First-principles data

Al4CN3Ti8 (space group P-3m1)
functional: r2SCAN meta-GGA
volume: 13 Å³ per atom